- SbSe (P-3m1): r2SCAN+rVV10 average Bader volume per Sb atom 26.0 Å3, average Bader volume per Se atom 30.1 Å3
- monoclinic Sr2ScReO6 (P21/c, No. 14): r²SCAN average Bader volume per Sr atom 16.1 Å3, average Bader volume per Sc atom 8.1 Å3, average Bader volume per Re atom 10.0 Å3, average Bader volume per O atom 13.0 Å3